Relaxed structures from a DFT study of these cases:
- interstitial C in Al3Y (P63/mmc)
- interstitial C next to a vacancy of Y in Al3Y (P63/mmc)
- interstitial C next to a vacancy of Al in Al3Y (P63/mmc)

They can include metastable forms and reference structures, such as a clean host or a free molecule. Learned potentials proposed many of the starting structures, and made any amorphous part.

A periodic cell (Al216CY72), relaxed in r2SCAN:
289
Lattice="0 0 18.274 18.8951 0 0 -9.4475 16.3636 0" pbc="T T T"
Al 1.4 0.808 1.142
Al 4.899 0.808 1.142
Al 7.659 0.823 1.142
Al 11.224 0.794 1.142
Al 13.969 0.794 1.142
Al 17.534 0.823 1.142
C 3.149 1.818 1.142
Y 12.597 3.637 1.142
Y -0.051 3.666 1.142
Y 6.349 3.666 1.142
Al 3.149 3.838 1.142
Al 9.456 3.875 1.142
Al 15.738 3.875 1.142
Al 1.756 6.222 1.142
Al 4.542 6.222 1.142
Al -1.786 6.251 1.142
Al 8.084 6.251 1.142
Al 10.827 6.251 1.142
Al 14.367 6.251 1.142
Y -3.15 9.091 1.142
Y 3.149 9.074 1.142
Y 9.448 9.091 1.142
Al -0.002 9.323 1.142
Al 6.3 9.323 1.142
Al 12.597 9.316 1.142
Al -4.927 11.692 1.142
Al -1.374 11.701 1.142
Al 1.368 11.699 1.142
Al 4.931 11.699 1.142
Al 7.673 11.701 1.142
Al 11.225 11.692 1.142
Y -6.298 14.487 1.142
Y -0.015 14.554 1.142
Y 6.313 14.554 1.142
Al -3.181 14.774 1.142
Al 3.149 14.785 1.142
Al 9.48 14.774 1.142
Al -0.01 1.586 3.441
Al 6.309 1.586 3.441
Al 12.597 1.584 3.426
Y 9.449 1.82 3.427
Y 15.744 1.82 3.427
Al -1.789 4.669 3.432
Al 1.771 4.671 3.441
Al 4.528 4.671 3.441
Al 8.088 4.669 3.432
Al 10.824 4.665 3.428
Al 14.37 4.665 3.428
Al -3.154 7.041 3.428
Al 3.149 7.034 3.432
Al 9.452 7.041 3.428
Y -0.003 7.273 3.427
Y 6.301 7.273 3.427
Y 12.597 7.273 3.431
Al -4.926 10.112 3.428
Al -1.372 10.117 3.426
Al 1.371 10.118 3.425
Al 4.927 10.118 3.425
Al 7.671 10.117 3.426
Al 11.225 10.112 3.428
Al -6.298 12.479 3.432
Al 0 12.493 3.425
Al 6.298 12.493 3.425
Y -3.15 12.725 3.427
Y 3.149 12.727 3.424
Y 9.448 12.725 3.427
Al -8.079 15.562 3.441
Al -4.517 15.562 3.441
Al -1.781 15.574 3.432
Al 1.778 15.572 3.425
Al 4.52 15.572 3.425
Al 8.08 15.574 3.432
Y 3.149 1.818 3.494
Al 1.344 0.776 5.741
Al 4.954 0.776 5.741
Al 7.68 0.788 5.716
Al 11.226 0.791 5.709
Al 13.967 0.791 5.709
Al 17.513 0.788 5.716
Y -0.002 3.638 5.724
Y 6.3 3.638 5.724
Y 12.597 3.636 5.713
Al 3.149 3.903 5.741
Al 9.452 3.872 5.714
Al 15.742 3.872 5.714
Al -1.781 6.25 5.714
Al 8.079 6.25 5.714
Al 10.821 6.248 5.713
Al 14.372 6.248 5.713
Al 1.776 6.257 5.716
Al 4.523 6.257 5.716
Y -3.149 9.091 5.713
Y 3.149 9.093 5.707
Y 9.447 9.091 5.713
Al 0 9.327 5.709
Al 6.298 9.327 5.709
Al 12.597 9.323 5.713
Al -4.925 11.697 5.714
Al -1.37 11.701 5.709
Al 1.372 11.701 5.709
Al 4.927 11.701 5.709
Al 7.669 11.701 5.709
Al 11.224 11.697 5.714
Y -6.298 14.543 5.724
Y 0.002 14.545 5.707
Y 6.297 14.545 5.707
Al -3.141 14.773 5.716
Al 3.149 14.78 5.709
Al 9.439 14.773 5.716
Al -0.009 1.58 8.006
Al 6.308 1.58 8.006
Al 12.597 1.581 7.995
Y 3.149 1.818 8.006
Y 9.452 1.82 7.996
Y 15.741 1.82 7.996
Al -1.782 4.665 7.998
Al 1.776 4.672 8.006
Al 4.522 4.672 8.006
Al 8.08 4.665 7.998
Al 10.821 4.665 7.996
Al 14.372 4.665 7.996
Al -3.152 7.039 7.996
Al 3.149 7.047 7.997
Al 9.45 7.039 7.996
Y -0.004 7.276 7.996
Y 6.302 7.276 7.996
Y 12.597 7.273 7.997
Al -4.928 10.114 7.996
Al -1.369 10.119 7.995
Al 1.372 10.119 7.994
Al 4.926 10.119 7.994
Al 7.667 10.119 7.995
Al 11.226 10.114 7.996
Al -6.298 12.488 7.998
Al 0.002 12.492 7.994
Al 6.297 12.492 7.994
Y -3.148 12.722 7.996
Y 3.149 12.727 7.994
Y 9.447 12.722 7.996
Al -8.084 15.565 8.006
Al -4.513 15.565 8.006
Al -1.77 15.567 7.997
Al 1.779 15.571 7.994
Al 4.52 15.571 7.994
Al 8.068 15.567 7.997
Al 1.365 0.788 10.279
Al 4.933 0.788 10.279
Al 7.679 0.788 10.279
Al 11.226 0.789 10.279
Al 13.967 0.789 10.279
Al 17.515 0.788 10.279
Y 0 3.637 10.279
Y 6.299 3.637 10.279
Y 12.597 3.635 10.279
Al 3.149 3.878 10.279
Al 9.45 3.873 10.279
Al 15.744 3.873 10.279
Al -1.78 6.247 10.279
Al 8.079 6.247 10.279
Al 10.821 6.248 10.279
Al 14.372 6.248 10.279
Al 1.777 6.256 10.279
Al 4.521 6.256 10.279
Y -3.148 9.092 10.279
Y 3.149 9.099 10.279
Y 9.446 9.092 10.279
Al 0.002 9.327 10.279
Al 6.296 9.327 10.279
Al 12.597 9.323 10.279
Al -4.927 11.698 10.279
Al -1.369 11.702 10.279
Al 1.373 11.702 10.279
Al 4.926 11.702 10.279
Al 7.667 11.702 10.279
Al 11.226 11.698 10.279
Y -6.298 14.545 10.279
Y 0.007 14.541 10.279
Y 6.291 14.541 10.279
Al -3.141 14.774 10.279
Al 3.149 14.779 10.279
Al 9.439 14.774 10.279
Al -0.009 1.58 12.552
Al 6.308 1.58 12.552
Al 12.597 1.581 12.563
Y 3.149 1.818 12.552
Y 9.452 1.82 12.562
Y 15.741 1.82 12.562
Al -1.782 4.665 12.56
Al 1.776 4.672 12.552
Al 4.522 4.672 12.552
Al 8.08 4.665 12.56
Al 10.821 4.665 12.562
Al 14.372 4.665 12.562
Al -3.152 7.039 12.562
Al 3.149 7.047 12.562
Al 9.45 7.039 12.562
Y -0.004 7.276 12.562
Y 6.302 7.276 12.562
Y 12.597 7.273 12.561
Al -4.928 10.114 12.562
Al -1.369 10.119 12.563
Al 1.372 10.119 12.564
Al 4.926 10.119 12.564
Al 7.667 10.119 12.563
Al 11.226 10.114 12.562
Al -6.298 12.488 12.56
Al 0.002 12.492 12.564
Al 6.297 12.492 12.564
Y -3.148 12.722 12.562
Y 3.149 12.727 12.564
Y 9.447 12.722 12.562
Al -8.084 15.565 12.552
Al -4.513 15.565 12.552
Al -1.77 15.567 12.562
Al 1.779 15.571 12.564
Al 4.52 15.571 12.564
Al 8.068 15.567 12.562
Al 1.344 0.776 14.817
Al 4.954 0.776 14.817
Al 7.68 0.788 14.842
Al 11.226 0.791 14.849
Al 13.967 0.791 14.849
Al 17.513 0.788 14.842
Y -0.002 3.638 14.834
Y 6.3 3.638 14.834
Y 12.597 3.636 14.845
Al 3.149 3.903 14.817
Al 9.452 3.872 14.845
Al 15.742 3.872 14.845
Al -1.781 6.25 14.845
Al 8.079 6.25 14.845
Al 10.821 6.248 14.845
Al 14.372 6.248 14.845
Al 1.776 6.257 14.842
Al 4.523 6.257 14.842
Y -3.149 9.091 14.845
Y 9.447 9.091 14.845
Al 0 9.327 14.849
Al 6.298 9.327 14.849
Al 12.597 9.323 14.845
Al -4.925 11.697 14.845
Al -1.37 11.701 14.849
Al 1.372 11.701 14.85
Al 4.927 11.701 14.85
Al 7.669 11.701 14.849
Al 11.224 11.697 14.845
Y -6.298 14.543 14.834
Al -3.141 14.773 14.842
Al 3.149 14.78 14.85
Al 9.439 14.773 14.842
Y 3.149 9.093 14.851
Y 0.002 14.545 14.851
Y 6.297 14.545 14.851
Al -0.01 1.586 17.117
Al 6.309 1.586 17.117
Al 12.597 1.584 17.132
Y 3.149 1.818 17.064
Y 9.449 1.82 17.131
Y 15.744 1.82 17.131
Al -1.789 4.669 17.126
Al 1.771 4.671 17.117
Al 4.528 4.671 17.117
Al 8.088 4.669 17.126
Al 10.824 4.665 17.13
Al 14.37 4.665 17.13
Al -3.154 7.041 17.13
Al 3.149 7.034 17.127
Al 9.452 7.041 17.13
Y -0.003 7.273 17.131
Y 6.301 7.273 17.131
Y 12.597 7.273 17.127
Al -4.926 10.112 17.13
Al -1.372 10.117 17.132
Al 1.371 10.118 17.133
Al 4.927 10.118 17.133
Al 7.671 10.117 17.132
Al 11.225 10.112 17.13
Al -6.298 12.479 17.126
Al 0 12.493 17.133
Al 6.298 12.493 17.133
Y -3.15 12.725 17.131
Y 3.149 12.727 17.134
Y 9.448 12.725 17.131
Al -8.079 15.562 17.117
Al -4.517 15.562 17.117
Al -1.781 15.574 17.127
Al 1.778 15.572 17.133
Al 4.52 15.572 17.133
Al 8.08 15.574 17.127

A periodic cell (Al216CY71), relaxed in r2SCAN:
288
Lattice="0 0 18.274 18.8951 0 0 -9.4475 16.3636 0" pbc="T T T"
Al 4.943 0.783 1.147
Al 7.679 0.786 1.146
Al 11.216 0.786 1.146
Al 13.952 0.783 1.147
Al 9.448 3.866 1.145
Al 4.453 6.208 1.149
Al 8.075 6.243 1.146
Al 10.82 6.243 1.146
Al 14.442 6.208 1.149
Y 9.448 9.091 1.143
Al 0 9.344 1.147
Al 6.295 9.326 1.146
Al 12.6 9.326 1.146
Al -4.922 11.704 1.145
Al -1.371 11.712 1.146
Al 1.371 11.712 1.146
Al 4.922 11.704 1.145
Al 7.668 11.703 1.146
Al 11.227 11.703 1.146
Y 0 14.545 1.147
Al -3.14 14.775 1.146
Al 3.14 14.775 1.146
Al 9.448 14.858 1.149
Al 1.392 0.902 1.17
Al 17.503 0.902 1.17
Y 6.284 3.636 1.151
Y 12.611 3.636 1.151
Al 3.064 3.798 1.17
Al 15.831 3.798 1.17
Al -1.672 6.209 1.17
Al 1.672 6.209 1.17
Y -3.142 9.079 1.151
Y 3.142 9.079 1.151
Y -6.305 14.558 1.151
Y 6.305 14.558 1.151
Al 6.313 1.575 3.428
Al 12.582 1.575 3.428
Al 0 1.792 3.362
Y 9.448 1.816 3.431
Al -1.597 4.559 3.362
Al 1.597 4.559 3.362
Al 4.456 4.637 3.42
Al 14.439 4.637 3.42
Al 8.076 4.66 3.423
Al 10.819 4.66 3.423
Al -3.095 6.995 3.42
Al 3.095 6.995 3.42
Al 9.448 7.038 3.423
Y 6.27 7.257 3.414
Y 12.625 7.257 3.414
Al -4.924 10.119 3.423
Al -1.371 10.134 3.428
Al 1.371 10.134 3.428
Al 4.924 10.119 3.423
Al 7.67 10.117 3.423
Al 11.226 10.117 3.423
Al -6.296 12.494 3.423
Al 0 12.506 3.433
Al 6.296 12.494 3.423
Y -3.147 12.728 3.431
Y 3.147 12.728 3.431
Y 9.448 12.76 3.414
Al -8.086 15.64 3.42
Al -4.506 15.563 3.428
Al -1.766 15.565 3.433
Al 1.766 15.565 3.433
Al 4.506 15.563 3.428
Al 8.086 15.64 3.42
Y 3.186 1.797 3.467
Y 15.709 1.797 3.467
Y 0 7.316 3.467
Al 1.356 0.808 5.708
Al 4.945 0.781 5.72
Al 7.677 0.79 5.716
Al 11.218 0.79 5.716
Al 13.95 0.781 5.72
Al 17.539 0.808 5.708
Y 6.285 3.635 5.697
Y 12.61 3.635 5.697
Al 3.127 3.876 5.708
Al 9.448 3.869 5.709
Al 15.768 3.876 5.708
Al -1.772 6.225 5.708
Al 1.772 6.225 5.708
Al 4.504 6.237 5.702
Al 8.076 6.246 5.702
Al 10.819 6.246 5.702
Al 14.391 6.237 5.702
Y -3.142 9.08 5.697
Y 3.142 9.08 5.697
Y 9.448 9.091 5.709
Al 0 9.347 5.72
Al 6.298 9.326 5.702
Al 12.597 9.326 5.702
Al -4.926 11.702 5.709
Al -1.373 11.708 5.716
Al 1.373 11.708 5.716
Al 4.926 11.702 5.709
Al 7.669 11.701 5.702
Al 11.226 11.701 5.702
Y 0 14.545 5.725
Y -6.304 14.558 5.697
Y 6.304 14.558 5.697
Al -3.144 14.775 5.716
Al 3.144 14.775 5.716
Al 9.448 14.799 5.702
Y 0 3.636 5.795
Al 0 1.561 8.008
Al 6.298 1.587 7.995
Al 12.597 1.587 7.995
Y 3.145 1.82 7.987
Y 9.448 1.819 8
Y 15.75 1.82 7.987
Al -1.797 4.674 8.008
Al 1.797 4.674 8.008
Al 4.526 4.665 7.99
Al 8.073 4.663 7.989
Al 10.822 4.663 7.989
Al 14.369 4.665 7.99
Al -3.154 7.042 7.99
Al 3.154 7.042 7.99
Al 9.448 7.036 7.99
Y 0 7.268 7.987
Y 6.302 7.275 7.985
Y 12.594 7.275 7.985
Al -4.926 10.115 7.989
Al -1.374 10.116 7.995
Al 1.374 10.116 7.995
Al 4.926 10.115 7.989
Al 7.668 10.118 7.99
Al 11.227 10.118 7.99
Al -6.3 12.495 7.989
Al 0 12.491 7.998
Al 6.3 12.495 7.989
Y -3.15 12.727 8
Y 3.15 12.727 8
Y 9.448 12.724 7.985
Al -8.075 15.566 7.99
Al -4.524 15.57 7.995
Al -1.779 15.573 7.998
Al 1.779 15.573 7.998
Al 4.524 15.57 7.995
Al 8.075 15.566 7.99
Al 1.375 0.781 10.273
Al 4.924 0.794 10.277
Al 7.667 0.792 10.279
Al 11.228 0.792 10.279
Al 13.971 0.794 10.277
Al 17.52 0.781 10.273
Y 0 3.636 10.265
Y 6.302 3.637 10.281
Y 12.593 3.637 10.281
Al 3.16 3.873 10.273
Al 9.448 3.878 10.278
Al 15.735 3.873 10.273
Al 4.526 6.25 10.276
Al 8.077 6.249 10.277
Al 10.819 6.249 10.277
Al 14.369 6.25 10.276
Al -1.785 6.255 10.273
Al 1.785 6.255 10.273
Y -3.152 9.094 10.281
Y 3.152 9.094 10.281
Y 9.448 9.091 10.276
Al 0 9.322 10.277
Al 6.301 9.325 10.277
Al 12.594 9.325 10.277
Al -4.933 11.697 10.278
Al -1.37 11.698 10.279
Al 1.37 11.698 10.279
Al 4.933 11.697 10.278
Al 7.672 11.699 10.277
Al 11.223 11.699 10.277
Y -6.297 14.542 10.281
Y 0 14.545 10.276
Y 6.297 14.542 10.281
Al -3.151 14.783 10.279
Al 3.151 14.783 10.279
Al 9.448 14.774 10.276
Al 0 1.549 12.536
Al -1.808 4.68 12.536
Al 1.808 4.68 12.536
Al 6.302 1.585 12.562
Al 12.593 1.585 12.562
Y 3.149 1.818 12.564
Y 9.448 1.82 12.558
Y 15.746 1.818 12.564
Al 4.529 4.669 12.564
Al 8.076 4.665 12.569
Al 10.819 4.665 12.569
Al 14.366 4.669 12.564
Al -3.159 7.043 12.564
Al 3.159 7.043 12.564
Al 9.448 7.039 12.569
Y 0 7.273 12.564
Y 6.302 7.275 12.567
Y 12.593 7.275 12.567
Al -4.929 10.116 12.569
Al -1.374 10.119 12.562
Al 1.374 10.119 12.562
Al 4.929 10.116 12.569
Al 7.671 10.117 12.569
Al 11.224 10.117 12.569
Al -6.301 12.491 12.569
Al 0 12.494 12.56
Al 6.301 12.491 12.569
Y -3.151 12.726 12.558
Y 3.151 12.726 12.558
Y 9.448 12.723 12.567
Al -8.077 15.561 12.564
Al -4.52 15.568 12.562
Al -1.777 15.571 12.56
Al 1.777 15.571 12.56
Al 4.52 15.568 12.562
Al 8.077 15.561 12.564
Al 1.365 0.786 14.845
Al 4.951 0.778 14.842
Al 7.679 0.789 14.845
Al 11.216 0.789 14.845
Al 13.944 0.778 14.842
Al 17.53 0.786 14.845
Y 0 3.636 14.772
Al 3.151 3.879 14.845
Al 15.744 3.879 14.845
Al -1.786 6.244 14.845
Al 1.786 6.244 14.845
Al 4.517 6.244 14.849
Al 14.378 6.244 14.849
Al 0 9.353 14.842
Al -1.373 11.71 14.845
Al 1.373 11.71 14.845
Y 0 14.545 14.838
Al -3.142 14.774 14.845
Al 3.142 14.774 14.845
Al 9.448 14.785 14.849
Y 6.294 3.635 14.856
Y 12.601 3.635 14.856
Al 9.448 3.872 14.851
Al 8.072 6.249 14.857
Al 10.823 6.249 14.857
Y -3.146 9.088 14.856
Y 3.146 9.088 14.856
Y 9.448 9.091 14.855
Al 6.299 9.321 14.857
Al 12.596 9.321 14.857
Al -4.928 11.7 14.851
Al 4.928 11.7 14.851
Al 7.674 11.703 14.857
Al 11.221 11.703 14.857
Y -6.299 14.549 14.856
Y 6.299 14.549 14.856
Al 6.315 1.577 17.137
Al 12.58 1.577 17.137
Y 3.226 1.774 17.105
Y 9.448 1.816 17.132
Y 15.669 1.774 17.105
C 0 3.636 17.088
Al 4.467 4.616 17.147
Al 14.428 4.616 17.147
Al 8.073 4.657 17.139
Al 10.822 4.657 17.139
Al -3.082 7.015 17.147
Al 3.082 7.015 17.147
Al 9.448 7.032 17.138
Y 0 7.361 17.105
Al -4.921 10.117 17.139
Al -1.374 10.135 17.137
Al 1.374 10.135 17.137
Al 4.921 10.117 17.139
Al 7.664 10.121 17.138
Al 11.231 10.121 17.138
Al -6.295 12.498 17.139
Al 0 12.511 17.132
Al 6.295 12.498 17.139
Y -3.147 12.728 17.132
Y 3.147 12.728 17.132
Al -8.062 15.642 17.147
Al -4.506 15.561 17.137
Al -1.762 15.563 17.132
Al 1.762 15.563 17.132
Al 4.506 15.561 17.137
Al 8.062 15.642 17.147
Al 0 1.694 17.24
Al -1.682 4.608 17.24
Al 1.682 4.608 17.24
Y 6.26 7.251 17.153
Y 12.635 7.251 17.153
Y 9.448 12.771 17.153

A periodic cell (Al216CY71), relaxed in r2SCAN:
288
Lattice="0 0 18.274 18.8951 0 0 -9.4475 16.3636 0" pbc="T T T"
Al 4.926 0.792 1.142
Al 7.668 0.792 1.14
Al 11.227 0.792 1.14
Al 13.969 0.792 1.142
Al 1.368 0.952 1.145
Al 17.528 0.952 1.145
Y 6.261 3.644 1.145
Y 12.634 3.644 1.145
Al 3.048 3.761 1.123
Al 15.847 3.761 1.123
Al 9.448 3.863 1.142
Al -1.55 6.125 1.132
Al 1.55 6.125 1.132
Al 8.07 6.243 1.144
Al 10.825 6.243 1.144
Y -3.118 9.053 1.141
Y 3.118 9.053 1.141
Y 9.448 9.096 1.147
Al 0 9.308 1.129
Al 6.282 9.327 1.146
Al 12.613 9.327 1.146
Al -4.912 11.706 1.142
Al -1.374 11.697 1.136
Al 1.374 11.697 1.136
Al 4.912 11.706 1.142
Al 7.656 11.7 1.144
Al 11.239 11.7 1.144
Y 0 14.546 1.135
Y -6.317 14.572 1.142
Y 6.317 14.572 1.142
Al -3.15 14.781 1.139
Al 3.15 14.781 1.139
Al 9.448 14.881 1.142
Al 4.378 6.185 1.158
Al 14.517 6.185 1.158
C 0 5.379 2.217
Al -1.463 4.485 3.311
Al 1.463 4.485 3.311
Al 6.302 1.578 3.422
Al 12.593 1.578 3.422
Al 0 1.774 3.404
Y 9.448 1.809 3.425
Al 4.391 4.62 3.406
Al 14.504 4.62 3.406
Al 8.071 4.654 3.419
Al 10.824 4.654 3.419
Al -3.081 6.997 3.433
Al 3.081 6.997 3.433
Al 9.448 7.034 3.42
Y 6.24 7.238 3.401
Y 12.655 7.238 3.401
Al -4.908 10.117 3.421
Al 4.908 10.117 3.421
Al 7.657 10.115 3.421
Al 11.238 10.115 3.421
Al -1.375 10.16 3.428
Al 1.375 10.16 3.428
Al -6.291 12.496 3.42
Al 0 12.522 3.426
Al 6.291 12.496 3.42
Y -3.147 12.734 3.421
Y 3.147 12.734 3.421
Y 9.448 12.763 3.401
Al -8.085 15.646 3.419
Al -4.512 15.562 3.422
Al -1.772 15.569 3.423
Al 1.772 15.569 3.423
Al 4.512 15.562 3.422
Al 8.085 15.646 3.419
Y 3.173 1.791 3.471
Y 15.722 1.791 3.471
Y 0 7.365 3.547
Al 1.359 0.782 5.724
Al 4.941 0.778 5.72
Al 7.671 0.792 5.712
Al 11.224 0.792 5.712
Al 13.954 0.778 5.72
Al 17.536 0.782 5.724
Y 6.274 3.633 5.686
Y 12.621 3.633 5.686
Al 3.11 3.86 5.72
Al 9.448 3.865 5.703
Al 15.785 3.86 5.72
Al -1.77 6.19 5.707
Al 1.77 6.19 5.707
Al 4.487 6.227 5.702
Al 8.076 6.242 5.694
Al 10.819 6.242 5.694
Al 14.408 6.227 5.702
Y -3.132 9.084 5.709
Y 3.132 9.084 5.709
Y 9.448 9.092 5.701
Al 6.29 9.32 5.695
Al 12.605 9.32 5.695
Al -4.923 11.702 5.706
Al -1.381 11.737 5.718
Al 1.381 11.737 5.718
Al 4.923 11.702 5.706
Al 7.668 11.697 5.696
Al 11.227 11.697 5.696
Y -6.303 14.551 5.699
Y 0 14.56 5.718
Y 6.303 14.551 5.699
Al -3.146 14.772 5.715
Al 3.146 14.772 5.715
Al 9.448 14.779 5.706
Al 0 9.4 5.751
Y 0 3.589 5.876
Al 0 1.521 8.033
Al 6.296 1.59 7.994
Al 12.599 1.59 7.994
Y 3.141 1.81 7.998
Y 9.448 1.819 7.998
Y 15.754 1.81 7.998
Al -1.807 4.671 8.029
Al 1.807 4.671 8.029
Al 4.529 4.657 7.993
Al 8.071 4.661 7.982
Al 10.824 4.661 7.982
Al 14.366 4.657 7.993
Al -3.155 7.033 7.993
Al 3.155 7.033 7.993
Al 9.448 7.035 7.984
Y 0 7.277 7.986
Y 6.298 7.268 7.98
Y 12.597 7.268 7.98
Al -4.928 10.114 7.988
Al -1.377 10.134 8.008
Al 1.377 10.134 8.008
Al 4.928 10.114 7.988
Al 7.666 10.111 7.986
Al 11.229 10.111 7.986
Al -6.302 12.49 7.99
Al 0 12.507 7.998
Al 6.302 12.49 7.99
Y -3.157 12.73 8.006
Y 3.157 12.73 8.006
Y 9.448 12.706 7.988
Al -8.073 15.539 8
Al 8.073 15.539 8
Al -4.524 15.57 7.997
Al -1.781 15.577 7.997
Al 1.781 15.577 7.997
Al 4.524 15.57 7.997
Al 1.376 0.761 10.285
Al 4.923 0.794 10.28
Al 7.666 0.796 10.279
Al 11.229 0.796 10.279
Al 13.972 0.794 10.28
Al 17.519 0.761 10.285
Y 0 3.622 10.279
Y 6.307 3.637 10.28
Y 12.588 3.637 10.28
Al 3.166 3.868 10.281
Al 9.448 3.878 10.277
Al 15.729 3.868 10.281
Al 4.53 6.247 10.276
Al 8.077 6.248 10.275
Al 10.818 6.248 10.275
Al 14.365 6.247 10.276
Al -1.783 6.254 10.28
Al 1.783 6.254 10.28
Y -3.151 9.094 10.276
Y 3.151 9.094 10.276
Y 9.448 9.089 10.277
Al 0 9.326 10.28
Al 6.301 9.318 10.277
Al 12.594 9.318 10.277
Al -4.937 11.691 10.282
Al -1.369 11.707 10.281
Al 1.369 11.707 10.281
Al 4.937 11.691 10.282
Al 7.674 11.693 10.282
Al 11.221 11.693 10.282
Y -6.292 14.532 10.284
Y 6.292 14.532 10.284
Y 0 14.556 10.28
Al -3.149 14.787 10.281
Al 3.149 14.787 10.281
Al 9.448 14.751 10.285
Al 0 1.544 12.542
Al -1.802 4.671 12.534
Al 1.802 4.671 12.534
Al 6.298 1.588 12.563
Al 12.597 1.588 12.563
Y 3.144 1.813 12.568
Y 9.448 1.822 12.56
Y 15.751 1.813 12.568
Al 4.532 4.663 12.562
Al 8.076 4.666 12.569
Al 10.819 4.666 12.569
Al 14.363 4.663 12.562
Al -3.161 7.039 12.558
Al 3.161 7.039 12.558
Al 9.448 7.038 12.569
Y 0 7.274 12.57
Y 6.304 7.271 12.568
Y 12.591 7.271 12.568
Al -4.927 10.11 12.571
Al -1.377 10.126 12.557
Al 1.377 10.126 12.557
Al 4.927 10.11 12.571
Al 7.668 10.111 12.57
Al 11.227 10.111 12.57
Al -6.302 12.487 12.573
Al 0 12.504 12.561
Al 6.302 12.487 12.573
Y -3.155 12.729 12.556
Y 3.155 12.729 12.556
Y 9.448 12.712 12.58
Al -8.075 15.551 12.569
Al -4.522 15.571 12.565
Al -1.778 15.575 12.562
Al 1.778 15.575 12.562
Al 4.522 15.571 12.565
Al 8.075 15.551 12.569
Y 0 3.628 14.733
Al 1.356 0.798 14.846
Al 4.944 0.783 14.838
Al 7.673 0.793 14.844
Al 11.222 0.793 14.844
Al 13.951 0.783 14.838
Al 17.539 0.798 14.846
Al 3.134 3.868 14.837
Al 15.761 3.868 14.837
Al -1.784 6.213 14.823
Al 1.784 6.213 14.823
Al 0 9.376 14.817
Al -1.377 11.722 14.839
Al 1.377 11.722 14.839
Y 0 14.554 14.841
Al -3.145 14.776 14.843
Al 3.145 14.776 14.843
Y 6.288 3.637 14.86
Y 12.607 3.637 14.86
Al 9.448 3.874 14.854
Al 4.509 6.235 14.85
Al 8.07 6.25 14.865
Al 10.825 6.25 14.865
Al 14.386 6.235 14.85
Y -3.136 9.074 14.857
Y 3.136 9.074 14.857
Y 9.448 9.092 14.857
Al 6.294 9.315 14.862
Al 12.602 9.315 14.862
Al -4.923 11.697 14.852
Al 4.923 11.697 14.852
Al 7.667 11.695 14.864
Al 11.228 11.695 14.864
Y -6.304 14.553 14.863
Y 6.304 14.553 14.863
Al 9.448 14.792 14.863
Y 0 7.329 16.997
Al 6.305 1.581 17.134
Al 12.59 1.581 17.134
Y 3.178 1.794 17.084
Y 9.448 1.814 17.129
Y 15.717 1.794 17.084
Al 4.438 4.629 17.132
Al 14.457 4.629 17.132
Al 8.076 4.661 17.139
Al 10.819 4.661 17.139
Al -3.058 6.976 17.13
Al 3.058 6.976 17.13
Al 9.448 7.041 17.143
Al -4.914 10.119 17.139
Al -1.373 10.137 17.121
Al 1.373 10.137 17.121
Al 4.914 10.119 17.139
Al 7.662 10.113 17.14
Al 11.234 10.113 17.14
Al -6.291 12.495 17.14
Al 0 12.505 17.125
Al 6.291 12.495 17.14
Y -3.145 12.733 17.129
Y 3.145 12.733 17.129
Al -4.513 15.567 17.134
Al -1.774 15.573 17.13
Al 1.774 15.573 17.13
Al 4.513 15.567 17.134
Al -8.089 15.651 17.144
Al 8.089 15.651 17.144
Al 0 1.796 17.184
Al -1.601 4.548 17.151
Al 1.601 4.548 17.151
Y 6.241 7.251 17.166
Y 12.654 7.251 17.166
Y 9.448 12.76 17.158
